Simulation summary

Within BEEF-vdW, Rh6B2Sn3Bi2 (space group P-62m) is found to have an average DOS within approximately ±0.4 eV of the Fermi level of 0.440 states/eV per atom.